- amorphous InGaZnO4 of low density (5.24 g/cm³), O atom (bonded to 2 In and 1 Zn; 3.31 Å from the defect) at an O vacancy (charge 0; the missing O was bonded to 1 Ga and 2 Zn; nearest metals Ga at 1.4 Å, Zn at 1.6 Å, Zn at 2.4 Å, Zn at 3.2 Å and In at 3.5 Å): LAK on r2SCAN geometries (remark: such values missed their lab check; a learned potential made the glass) ¹⁷O NMR quadrupolar coupling parameter C_Q 5.15 MHz